Calculated properties

HSEsol run on HfPtO4 (I41md, tetragonal), lattice parameters set to GePtO4 values (remark: without LO-TO splitting) finished: top optical phonon = 1026 cm-1